First-principles data

r2SCAN+rVV10 run on low-k organosilicate glass (SiCOH) with a 1:1 CH3:Si ratio (Si22C22O33H66 supercell), one Ne atom, at one cell's bottleneck, centred 1.28 Å from the nearest atom of the undisturbed glass, closest contact Ne to H 2.22 Å, at the transition state (remark: the glass is a bond-switching model) finished: highest harmonic normal-mode frequency of the gas species with the glass network fixed = 160 cm^-1, harmonic wavenumber ν̃ of the 2nd highest guest mode in a rigid glass matrix = 110 cm^-1
r2SCAN+rVV10 run on compacted amorphous SiO2, one Xe atom, at one cell's bottleneck, in a ring of 8 Si and 8 O atoms, centred 1.69 Å from the nearest atom of the undisturbed glass, closest contact Xe to O 2.70 Å, at the transition state (remark: the glass is a bond-switching model) finished: highest harmonic normal-mode frequency of the gas species with the glass network fixed = 190 cm^-1, harmonic wavenumber ν̃ of the 2nd highest guest mode in a rigid glass matrix = 130 cm^-1
r2SCAN+rVV10 run on hydrogenated amorphous silicon carbide (SiC:H) with 42% H (modelled as Si40C44H60), one CH4 molecule, at one cell's bottleneck, in a ring of 10 Si and 10 C atoms, centred 1.29 Å from the nearest atom of the undisturbed glass, closest contact H to H 1.69 Å, at the transition state (remark: the glass is a bond-switching model) finished: 7th highest guest harmonic frequency in the frozen-host approximation = 1360 cm^-1, 8th highest guest harmonic frequency in the frozen-host approximation = 1320 cm^-1, 9th highest guest harmonic frequency in the frozen-host approximation = 1300 cm^-1, 10th highest guest harmonic frequency in the frozen-host approximation = 730 cm^-1, 11th highest guest harmonic frequency in the frozen-host approximation = 510 cm^-1, 12th highest guest harmonic frequency in the frozen-host approximation = 400 cm^-1
r2SCAN+rVV10 run on hydrogenated amorphous silicon nitride (SiN:H) with 20% H (modelled as Si44N62H26), one H2 molecule, at one cell's lowest site, centred 2.17 Å from the nearest atom of the undisturbed glass, closest contact H to H 2.12 Å, at rest (remark: the glass is a bond-switching model) finished: highest harmonic normal-mode frequency of the gas species with the glass network fixed = 4300 cm^-1, harmonic wavenumber ν̃ of the 2nd highest guest mode in a rigid glass matrix = 480 cm^-1, 3rd highest harmonic vibrational wavenumber of the guest in the rigid glass = 460 cm^-1, 4th highest guest harmonic frequency in the frozen-host approximation = 320 cm^-1, 5th highest guest harmonic frequency in the frozen-host approximation = 220 cm^-1, 6th highest guest harmonic frequency in the frozen-host approximation = 210 cm^-1
r2SCAN+rVV10 run on porous OSG low-k dielectric (SiCOH) with Si:CH3 = 3:2 (represented by Si27C18O45H54), one HF molecule, at one cell's lowest site, centred 2.67 Å from the nearest atom of the undisturbed glass, closest contact H to O 1.63 Å, at rest (remark: the glass is a bond-switching model) finished: highest harmonic normal-mode frequency of the gas species with the glass network fixed = 3390 cm^-1, harmonic wavenumber ν̃ of the 2nd highest guest mode in a rigid glass matrix = 860 cm^-1, 3rd highest harmonic vibrational wavenumber of the guest in the rigid glass = 720 cm^-1, 4th highest guest harmonic frequency in the frozen-host approximation = 190 cm^-1, 5th highest guest harmonic frequency in the frozen-host approximation = 70 cm^-1, 6th highest guest harmonic frequency in the frozen-host approximation = 40 cm^-1
r2SCAN+rVV10 run on amorphous Si4O5N2, one CH4 molecule, at one cell's lowest site, centred 2.84 Å from the nearest atom of the undisturbed glass, closest contact H to O 2.54 Å, at rest (remark: a learned potential made the glass) finished: highest harmonic normal-mode frequency of the gas species with the glass network fixed = 3190 cm^-1, harmonic wavenumber ν̃ of the 2nd highest guest mode in a rigid glass matrix = 3160 cm^-1, 3rd highest harmonic vibrational wavenumber of the guest in the rigid glass = 3150 cm^-1, 4th highest guest harmonic frequency in the frozen-host approximation = 3030 cm^-1, 5th highest guest harmonic frequency in the frozen-host approximation = 1550 cm^-1, 6th highest guest harmonic frequency in the frozen-host approximation = 1530 cm^-1
r2SCAN+rVV10 run on hydrogen-free a-SiOC containing 9 at.% carbon (Si42C10O64 cell), one Ar atom, at one cell's bottleneck, in a ring of 12 Si, 1 C and 11 O atoms, centred 2.79 Å from the nearest atom of the undisturbed glass, closest contact Ar to O 2.88 Å, at the transition state (remark: the glass is a bond-switching model; the top is approximate, as no saddle converged) finished: highest harmonic normal-mode frequency of the gas species with the glass network fixed = 140 cm^-1, harmonic wavenumber ν̃ of the 2nd highest guest mode in a rigid glass matrix = 70 cm^-1
r2SCAN+rVV10 run on Si30C10O55H30 model of organosilicate glass (SiCOH) with a methyl-to-silicon ratio of 1:3, one HF molecule, at one cell's lowest site, centred 2.65 Å from the nearest atom of the undisturbed glass, closest contact H to O 1.70 Å, at rest (remark: the glass is a bond-switching model) finished: highest harmonic normal-mode frequency of the gas species with the glass network fixed = 3560 cm^-1, harmonic wavenumber ν̃ of the 2nd highest guest mode in a rigid glass matrix = 730 cm^-1, 3rd highest harmonic vibrational wavenumber of the guest in the rigid glass = 650 cm^-1, 4th highest guest harmonic frequency in the frozen-host approximation = 170 cm^-1, 5th highest guest harmonic frequency in the frozen-host approximation = 70 cm^-1
r2SCAN+rVV10 run on Si32P4O74 model of phosphosilicate glass with one phosphorus atom per eight silicon atoms, one Xe atom, at one cell's lowest site, centred 2.72 Å from the nearest atom of the undisturbed glass, closest contact Xe to O 2.98 Å, at rest (remark: the glass is a bond-switching model) finished: highest harmonic normal-mode frequency of the gas species with the glass network fixed = 110 cm^-1, harmonic wavenumber ν̃ of the 2nd highest guest mode in a rigid glass matrix = 70 cm^-1, 3rd highest harmonic vibrational wavenumber of the guest in the rigid glass = 40 cm^-1
r2SCAN+rVV10 run on borophosphosilicate glass with three B and two P to 14 Si (modelled as Si28B6P4O75), one Kr atom, at one cell's bottleneck, in a ring of 5 Si, 1 B, 1 P and 7 O atoms, centred 2.05 Å from the nearest atom of the undisturbed glass, closest contact Kr to O 2.66 Å, at the transition state (remark: the glass is a bond-switching model) finished: highest harmonic normal-mode frequency of the gas species with the glass network fixed = 190 cm^-1, harmonic wavenumber ν̃ of the 2nd highest guest mode in a rigid glass matrix = 150 cm^-1
r2SCAN+rVV10 run on amorphous SiO2 with one OH group to six Si (modelled as Si36O75H6), one CO molecule, at one cell's bottleneck, in a ring of 7 Si and 7 O atoms, centred 2.08 Å from the nearest atom of the undisturbed glass, closest contact O to O 2.45 Å, at the transition state (remark: the glass is a bond-switching model) finished: highest harmonic normal-mode frequency of the gas species with the glass network fixed = 2190 cm^-1, harmonic wavenumber ν̃ of the 2nd highest guest mode in a rigid glass matrix = 300 cm^-1, 3rd highest harmonic vibrational wavenumber of the guest in the rigid glass = 240 cm^-1, 4th highest guest harmonic frequency in the frozen-host approximation = 230 cm^-1, 5th highest guest harmonic frequency in the frozen-host approximation = 190 cm^-1